Computed values

compound, symmetry, method, remark, energy of mixing from BaRhCoSn2 and SrRhCoSn2 in the P4/nmm structure [meV/atom]
BaSrRh2Co2Sn4, Imma, HISS, doubtful: it includes the strain energy of another functional's geometry, 3.688